DFT results

When the reaction La-O + NH3 → La-NH2 + H-O of one molecule with one La-O bond in La2O3 (amorphous) (one typical reaction site, bond length 2.46 Å, first shell of the attacked La: 7 O, of the leaving O: 4 La at 104°, 106° and 135° to the bond) is calculated with r2SCAN on r2SCAN+rVV10 geometries (remark: the same calculation in r2SCAN+rVV10 missed its lab check on reaction energies; a learned potential made the glass; other bonds change too; the search is unsure in glasses with a metal; the attacked bond doesn't fully break; includes a lasting rearrangement of the glass), the Δ_rE relative to the infinitely separated molecule and glass, negative if exoergic is 0.56 eV.
We ran r2SCAN+rVV10 on the etch step *AlCl2 + Cl2(g) → *AlCl2-Cl + Cl (on 1 Al and 1 N), where Cl is shared with Al (Cl2 splitting its Cl-Cl bond; once the site has reacted with 2 Cl2) on clean AlN(10-10) surface (0.93 nm^2 surface supercell) (remark: not checked against measurements; other bonds change too; the product is barely a minimum; the product isn't quite the equation's) and found that its ΔE_rxn (separated reactants → product) is -3.19 eV.
When splitting of CHCN* into CH* + CN* on the mixed cobalt/silicon-terminated CoSi2(110) surface is calculated with RPBE//rev-vdW-DF2 (remark: not checked against measurements), the surface reaction energy ΔE, each adsorbate in its own cell is 0.24 eV.
We ran RPBE//rev-vdW-DF2 on the reaction Al(N(CH3)2)(C2H5)* → Al(N(CH3)2)* + C2H5* on Al-terminated D023-ZrAl3(110) (remark: this method puts whole depositions too far uphill) and found that its surface reaction energy ΔE, each adsorbate in its own cell is 0.52 eV.
When Si3H8* → SiH3SiH2SiH2* + H* on the Si-terminated NbSi2(10-12) surface with 7.8 CH3O/nm² preadsorbed (cell cross-section 1.53 nm^2) is calculated with rev-vdW-DF2 (remark: not checked against measurements; the surface itself rearranges; an adsorbed state may be short-lived; it may split as it lands; the layer rearranges into a higher form than its reference, and a lower one may exist), the surface reaction energy ΔE, each adsorbate in its own cell is 0.26 eV.
When the reaction S-S + H2O → S-OH + H-S of one molecule with one S-S bond in amorphous GeS2 (at one 2.06 Å bond picked for a low transition state, with the attacked S bonded to 1 S and 1 Ge, and the leaving S to 1 S and 1 Ge at an angle of 106° to the bond) is calculated with PBE0-D3(BJ) on r2SCAN+rVV10 geometries (remark: the same calculation in r2SCAN+rVV10 missed its lab check on reaction energies; a learned potential made the glass), the Δ_rE relative to the infinitely separated molecule and glass, negative if exoergic is 0.82 eV.
We ran r2SCAN on r2SCAN+rVV10 geometries on the reaction Hf-O + HBr → Hf-Br + H-O of one molecule with one Hf-O bond in HfSiO4 (amorphous) (a single typical 2.02 Å bond between the attacked Hf (bound to 6 O) and the leaving O (bound to 3 Hf, angles to the bond 113° and 147°)) (remark: the same calculation in r2SCAN+rVV10 missed its lab check on reaction energies; a learned potential made the glass; other bonds change too; the search is unsure in glasses with a metal; the molecule splits at another bond first; the attacked bond doesn't fully break) and found that its Δ_rE relative to the infinitely separated molecule and glass, negative if exoergic is 1.28 eV.
We ran optB88-vdW//rev-vdW-DF2 on the reaction SiH2Cl2* → SiH2Cl* + Cl* on Si-terminated IrSi(011) (axes b < a < c) precovered with 2.5 CH2CHCH2 per nm² (cell cross-section 1.57 nm^2) (remark: not checked against measurements) and found that its surface reaction energy ΔE, each adsorbate in its own cell is -1.53 eV.
When the etch step *NH2 + *NH → *N + NH3(g) (NH3 forming from NH2 and a neighbouring NH; once the site has reacted with 3 HCl) on bare cubic TaN(100), distorted (1.54 nm^2 surface supercell) is calculated with rev-vdW-DF2//r2SCAN+rVV10 (remark: not checked against measurements; its electronic state is in doubt; other bonds change too; the ideal slab's distortion is peculiar to this cell; the initial surface may have a lower form; the reference surface relaxed to a lower form), the reaction energy including product desorption is 1.49 eV, the ΔE to separated products, best site found is 0.87 eV and the ΔE_rxn before desorption of the products is -0.38 eV.
When HCOOH* → CHOH* + O* on Mo(321) already carrying 1.2 × 10¹⁴ C6H6/cm² (cell cross-section 1.67 nm^2) is calculated with optB88-vdW//rev-vdW-DF2 (remark: not checked against measurements), the surface reaction energy ΔE, each adsorbate in its own cell is -1.22 eV.
When the step in which adsorbed Ti(CH3)Cl3 and adsorbed AlCl2 react to give adsorbed Ti(CH3)Cl2 and adsorbed AlCl3 on Al-terminated Al3Ti(110) is calculated with r2SCAN+rVV10//rev-vdW-DF2 (remark: this method puts whole depositions too far uphill; may include the slab's own magnetism), the surface reaction energy ΔE, each adsorbate in its own cell is 0.06 eV.
We ran r2SCAN+rVV10//rev-vdW-DF2 on the reaction CCCHCHO* + O* → CCCHCO* + OH* on the Rh(100) surface (remark: not checked against measurements) and found that its surface reaction energy ΔE, each adsorbate in its own cell is 0.00 eV.
We ran RPBE//rev-vdW-DF2 on the reaction NH3* + Br* → NH2* + HBr* on Si/Ti-terminated C54-TiSi2(131) (axes a < b < c) (remark: not checked against measurements) and found that its surface reaction energy ΔE, each adsorbate in its own cell is 1.86 eV.
When the ligand transfer F* + NbCl5 → Cl* + NbFCl4, which hands Cl to a top Zr atom (originally bonded to 5 F and 3 O) on fluorinated m-ZrO2(-111), F areal density 18.0 × 10¹⁴ cm⁻² (1.33 nm^2 surface supercell) is calculated with rev-vdW-DF2//r2SCAN+rVV10 (remark: not checked against measurements; other bonds change too; the product has a lower form; the starting site has a lower form; the surface is metastable, as it has a lower form), the ΔE_r from isolated reactants to desorbed products is 0.96 eV and the desorption energy of the product molecule is 1.05 eV.
When the etch step (*Si)(*SiF)2SiF + Cl2(g) → (*Si)(*SiF)SiClF + *SiClF (Cl2 breaking the Si-Si chain bond) on Si(110), with one F on each top Si atom (1.25 nm² cell) is calculated with r2SCAN+rVV10 (remark: not checked against measurements; other bonds change too), the reaction energy ΔE at the best site identified (product minus isolated reactants) is -2.24 eV.
When Si3H8* → SiH3SiHSiH3* + H* on Co/Si-terminated CoSi(100) with 3.4 preadsorbed CO per nm² (cell cross-section 1.17 nm^2) is calculated with r2SCAN+rVV10//rev-vdW-DF2 (remark: not checked against measurements; it may split as it lands; an adsorbate has partly split; the slab's lower magnetic state isn't used), the surface reaction energy ΔE, each adsorbate in its own cell is -1.11 eV.
When CHCHCCHCHCHC* dissociation into CCHCHCHC* and C2H2* on Pt(111) is calculated with optB88-vdW//rev-vdW-DF2 (remark: not checked against measurements), the surface reaction energy ΔE, each adsorbate in its own cell is -0.13 eV.
We ran optB88-vdW//rev-vdW-DF2 on the reaction W(C6H6)2* + O* → W(C6H6)* + cyclo[CH(O)CHCHCHCHCH]* on W(110) (remark: this method puts whole depositions too far uphill; an adsorbate's ring lies on the surface, and has nearly left its metal) and found that its surface reaction energy ΔE, each adsorbate in its own cell is -2.31 eV.
When loss of one H atom from adsorbed CH3CH2CH2 to the surface, forming CH3CHCH2* and H*, on Al-terminated Ni2Al3(10-11) is calculated with r2SCAN+rVV10//rev-vdW-DF2 (remark: not checked against measurements), the surface reaction energy ΔE, each adsorbate in its own cell is -0.17 eV.
When the surface reaction SiH3CH3_ad → SiH2CH3_ad + H_ad on Si-terminated Mo3Si(110) in the presence of 8.9 coadsorbed Cl per nm² (cell cross-section 1.35 nm^2) is calculated with rev-vdW-DF2 (remark: not checked against measurements; the layer rearranges into a higher form than its reference, and a lower one may exist), the surface reaction energy ΔE, each adsorbate in its own cell is 0.47 eV.
We ran r2SCAN+rVV10 on the reaction In(CH3)2* → InCH3* + CH3* (decomposition of an adsorbed fragment; the group's CH3 moves to a surface Al atom that is three or more bonds from its site, and its In atom bonds to a surface As atom that is two bonds from its site) at two bonded surface atoms (Al-CH3 and As-In(CH3)2) on AlAs (110) surface, otherwise clean (periodic surface cell, 1.36 nm²) (remark: not checked against measurements) and found that its reaction energy (negative = exothermic) is 0.01 eV and its ΔE_r to the product at the lowest-energy site found is -0.40 eV.
We ran rev-vdW-DF2//r2SCAN+rVV10 on the etch step (*Si)Ge(OH)3 + H2O(g) + H2O(g) → *SiH + Ge(OH)4(g) + H2O(g) (H2O breaking the last Ge-Si back bond, with a second H2O as the proton's relay; once the site has reacted with 2 H2O) on H-terminated Si0.5Ge0.5(100)-(2×1) with one H per dimer atom (Ge center with bond distances of 1.78, 1.79 and 1.80 Å to O and 2.39 Å to Si before reaction, 2.39 Å bond cleaved, 1.22 nm² simulation cell) (remark: not checked against measurements; may include the relief of strain in an etched pit; one random arrangement of the alloy) and found that its relative energy of the separated products (separated reactants = 0) is 0.23 eV, its E(adsorbed products) − E(separated reactants) is -0.64 eV and its product desorption energy (total for both gas molecules) is 0.87 eV.
We ran r2SCAN+rVV10 on the etch step *TiI3 + *I → TiI4(g) (the Ti is an adatom, and takes I from the terrace) on Ti(0001) with a terrace I density of 0.8 per nm² (1.19 nm^2 surface supercell) (remark: not checked against measurements; r2SCAN+rVV10's magnetism here may be an artefact) and found that its reaction energy including product desorption is 6.74 eV, its ΔE_rxn before desorption of the products is 0.35 eV and its desorption energy of the product molecule is 6.38 eV.
When the reaction Si-O + HCl → Si-Cl + H-O of one molecule with one Si-O bond in borophosphosilicate glass (Si28B6P4O75, B:P:Si = 3:2:14) (scission of a representative 1.61 Å bond, with 4 O around the attacked silicon and 2 Si subtending 150° at the leaving oxygen) is calculated with PBE0-D3(BJ) on r2SCAN+rVV10 geometries (remark: the same calculation in r2SCAN+rVV10 missed its lab check on reaction energies; the glass is a bond-switching model), the Δ_rE relative to the infinitely separated molecule and glass, negative if exoergic is 0.93 eV.